Calculated properties

According to r2SCAN, orthorhombic KNbWO<sub>6</sub> (#46) has a net magnetization of 0.00 Bohr magnetons per atom.
At the r2SCAN+rVV10 level, tetragonal Sr<sub>3</sub>Cu<sub>2</sub>O<sub>4</sub>I<sub>2</sub> (#139) shows a net magnetization of 0.00 Bohr magnetons per atom.